{"formula": "V2WRu3Si3", "sg": "Amm2", "xc": "PET-OMat-S (machine-learned potential)", "lowest q = 0 optical phonon frequency ν_opt (minus sign if imaginary) [1/cm]": 51.49}
{"formula": "AgAu3Bi4O8", "sg": "R-3m", "xc": "PBEsol", "lowest q = 0 optical phonon frequency ν_opt (minus sign if imaginary) [1/cm]": -152.6}
{"formula": "LaYO2Te", "sg": "I4mm", "xc": "SevenNet-0 (machine-learned potential)", "lowest q = 0 optical phonon frequency ν_opt (minus sign if imaginary) [1/cm]": 55.01}
{"formula": "ZnHgSeTe", "sg": "P3m1", "xc": "PET-MAD-S 1.6 (machine-learned potential)", "lowest q = 0 optical phonon frequency ν_opt (minus sign if imaginary) [1/cm]": 16.24}
{"formula": "Mo3TaC2N2", "sg": "R-3m", "xc": "PET-OMat-S (machine-learned potential)", "lowest q = 0 optical phonon frequency ν_opt (minus sign if imaginary) [1/cm]": 22.58}
{"formula": "V4WC4N", "sg": "R-3m", "xc": "SevenNet-0 (machine-learned potential)", "lowest q = 0 optical phonon frequency ν_opt (minus sign if imaginary) [1/cm]": -189.9}
{"formula": "CaScSb2", "sg": "I4/mmm", "xc": "PET-OMAD-S (machine-learned potential)", "lowest q = 0 optical phonon frequency ν_opt (minus sign if imaginary) [1/cm]": -54.39}
{"formula": "Pd4Ag2Au", "sg": "Immm", "xc": "SevenNet-0 (machine-learned potential)", "lowest q = 0 optical phonon frequency ν_opt (minus sign if imaginary) [1/cm]": 33.68}
{"formula": "HfSi5N8", "sg": "I-4", "xc": "GFN1-xTB (tight binding)", "lowest q = 0 optical phonon frequency ν_opt (minus sign if imaginary) [1/cm]": 102.0}
{"formula": "Mg5Cd3", "sg": "Cmmm", "xc": "MACE-MPA-0 (machine-learned potential)", "lowest q = 0 optical phonon frequency ν_opt (minus sign if imaginary) [1/cm]": 43.73}
{"formula": "Cd3HgS2Te2", "sg": "Pmm2", "xc": "Stillinger-Weber (force field)", "lowest q = 0 optical phonon frequency ν_opt (minus sign if imaginary) [1/cm]": 50.26}
{"formula": "Au2AgPd2Zn2", "sg": "C2/m", "xc": "PET-OMat-S (machine-learned potential)", "lowest q = 0 optical phonon frequency ν_opt (minus sign if imaginary) [1/cm]": 61.25}